{"formula": "4H-SiC", "case": "Ag_Si defect, ground-state structure at each charge state q", "xc": "DFT-r2SCAN", "remark": "not checked against measurements", "minimum eigenvalue of the elastic dipole tensor P(q = +1), electron chemical potential at the VBM (positive for a defect that expands the host) [eV]": 8.0, "middle of the three eigenvalues of the elastic dipole P, charge state q = +1, Fermi level pinned at the VBM, P > 0 for expansion [eV]": 11.7, "P_max(q = +1, EF = E_VBM), largest eigenvalue of the elastic dipole tensor (positive = expansion) [eV]": 15.3}
{"formula": "monoclinic HfO₂", "sg": "P2₁/c", "case": "Ti_Hf–Hᵢ complex, ground-state structure at each charge state q", "xc": "DFT-HSE06", "remark": "the supercell may bias an open shell's anisotropy; not checked against measurements", "lowest eigenvalue of the elastic dipole tensor in charge state 0 (positive for lattice expansion) [eV]": -4.9, "P2 (q = 0), elastic dipole tensor eigenvalue with P1 ≤ P2 ≤ P3 (positive for expansion) [eV]": -4.1, "highest principal component of the elastic dipole tensor, P_max (charge state 0, positive for expansion of the host) [eV]": 0.6}